Calculated properties

DFT (r2SCAN) run on CsKZnSn (#11) finished: nearest neighbours (Zn–Sn) = 2.58 Å, nearest neighbours (K–Sn) = 3.65 Å, nearest neighbours (Cs–Zn) = 3.85 Å
r²SCAN+rVV10 run on K2HfCl8 (C2/m) finished: nearest neighbours (Cl–Cl) = 2.05 Å, nearest neighbours (Hf–Cl) = 2.45 Å, nearest neighbours (K–Cl) = 3.04 Å
r²SCAN+rVV10 run on SrSbS2I (#11) finished: nearest neighbours (Sb–S) = 2.42 Å, nearest neighbours (Sr–S) = 2.92 Å, nearest neighbours (Sr–I) = 3.25 Å
DFT (r2SCAN) run on HfMoCo4 (F-43m) finished: nearest neighbours (Co–Co) = 2.40 Å, nearest neighbours (Hf–Co) = 2.82 Å, nearest neighbours (Mo–Co) = 2.82 Å
DFT (r2SCAN) run on TiAgZn4 (#191) finished: nearest neighbours (Zn–Zn) = 2.45 Å, nearest neighbours (Ti–Zn) = 2.82 Å, nearest neighbours (Ag–Zn) = 2.89 Å
DFT (r2SCAN) run on Ba2CeGeO6 (#225) finished: nearest neighbours (Ge–O) = 1.92 Å, nearest neighbours (Ce–O) = 2.23 Å, nearest neighbours (Ba–O) = 2.94 Å
r²SCAN+rVV10 run on Cs3Pm2AcTe6 (#12) finished: nearest neighbours (Pm–Te) = 3.19 Å, nearest neighbours (Ac–Te) = 3.31 Å, nearest neighbours (Cs–Te) = 3.74 Å
DFT (r2SCAN) run on In2Ti6Si2O(PO4)12 (#148) finished: nearest neighbours (P–O) = 1.50 Å, nearest neighbours (Si–O) = 1.60 Å, nearest neighbours (Ti–O) = 1.83 Å, nearest neighbours (In–O) = 2.08 Å
r²SCAN+U run on BaCoF5 (P212121) finished: nearest neighbours (Co–F) = 1.84 Å, nearest neighbours (Ba–F) = 2.64 Å
DFT (r2SCAN) run on FeRhIr2 (#139) finished: nearest neighbours (Fe–Ir) = 2.68 Å, nearest neighbours (Rh–Ir) = 2.68 Å
DFT (r2SCAN) run on Cu3GaS4 (I-42m) finished: nearest neighbours (Cu–S) = 2.26 Å, nearest neighbours (Ga–S) = 2.29 Å
DFT (r2SCAN) run on Pt9Ga3B4 (P-62c) finished: nearest neighbours (Pt–B) = 2.15 Å, nearest neighbours (Pt–Ga) = 2.50 Å